PbBi2S4 (R-3m), sheet, 1 layer
functional: r2SCAN+rVV10
cleavage energy: 0.28 J/m²